DFT results

## cubic BaZrO3 in Pm-3m, +1.6% uniaxial strain along [111]
LDA results
unit-cell parameter a: 4.171 Å
density ρ: 6.330 g/cm³
average nearest-neighbor distance ⟨d<sub>NN</sub>⟩: 2.254 Å
minimum first-shell distance around Ba: 2.929 Å
longest Ba–X distance (X = first-shell neighbor): 2.969 Å
average strain perpendicular to the loading direction: -0.444 %
lab value: unstrained BaZrO3 (cubic perovskite, Pm-3m): a = 4.199 Å, density 6.23 g/cm³ (theoretical density)

## MoSi<sub>3</sub>C<sub>4</sub> in P3m1, No. 156, [11-20], [1-100] shear strain component = +3%
LDA results
DOS near E<sub>F</sub> (about ±0.2 eV): 0.265 states/eV per atom

## B2 TiCo in Pm-3m
vdW-DF-cx results
volume: 12.7 Å3/atom

## ordered Cd<sub>0.5</sub>Zn<sub>0.5</sub>Cl<sub>2</sub> in I-4, No. 82
GGA-PBEsol results
unit-cell parameter a: 5.616 Å
lattice constant c: 10.55 Å
density ρ: 3.191 g/cm³
average nearest-neighbor distance ⟨d<sub>NN</sub>⟩: 2.299 Å
minimum first-shell distance around Zn: 2.264 Å
longest Zn–X distance (X = first-shell neighbor): 2.264 Å

## HfSSe, two-dimensional (2D) nanosheet, uniaxial Δa/a<sub>0</sub> = +3.2%, with a the shortest lattice vector
MACE-MPA-0 (machine-learned potential) results
strain energy: 8.284 meV per atom
uniaxial stress (tension positive): 2.023 N/m

## LaSb<sub>5</sub>O<sub>12</sub> in R-3m, No. 166, +1% biaxial strain parallel to (0001)
LDA results
effective mass of electrons: 1.26 m_0

## Al3NAs2 in Imm2
LAK results
remark: doubtful: it includes the strain energy of another functional's geometry
heat of formation: -0.66 eV atom⁻¹

## As2Se3 in C2/m
LDA results
calculated direct gap E<sub>g</sub>,dir: 0.565 eV
lab value: As2Se3 (phase not stated): smallest direct gap 2.0 eV (single crystal, 300 K, optical absorption)

## TiAs in Fm-3m, No. 225
AM05 results
elastic stiffness constant C<sub>44</sub>: 40.41 GPa
isotropic Poisson ratio (VRH): 0.275
isotropic aggregate V<sub>P</sub>: 5.986 km s⁻¹
transverse sound velocity v<sub>t</sub> of the polycrystalline aggregate: 3.336 km s⁻¹
Debye temperature (elastic): 432.2 K

## GaTe, two-dimensional (2D) nanosheet, uniaxial Δa/a<sub>0</sub> = +1.5%, with a the shortest lattice vector
PBE+D3 results
electron affinity: 3.87 eV

## MnCoS in P4/nmm, No. 129
GGA-PBEsol results
remark: doubtful
relative energy vs. F-43m ordering: 66.35 meV per atom

## TiIrCo<sub>2</sub>Si<sub>4</sub> in Pm, No. 6, under 16 GPa
GGA-PBEsol results
longest Ti–X distance (X = first-shell neighbor): 2.727 Å
(V − V<sub>0</sub>)/V<sub>0</sub>: -6.716 %